Calculated properties

According to SCAN, IrPtAgAl [P4mm, tetragonal] has a DOS within ~0.2 eV of E$_F$ of 0.624 states/eV per atom and a mean Fermi velocity ⟨v$_F$⟩ of 4.957 10⁵ m/s.

At the PBEsol level, PrNi$_2$B$_2$C [I4/mmm, tetragonal] ((110) biaxial strain, ε = +1.2%) (remark: doubtful: the cells may be in different spin or electronic states, so their differences needn't come from the stated change) shows a DOS within ~0.2 eV of E$_F$ of 1.590 states/eV per atom, a near-E$_F$ spin polarization of 70.64 %, a highest spin magnetic moment among all atomic sites of 1.740 μB and a ΔE vs. the undeformed cell of 2.199 meV per atom.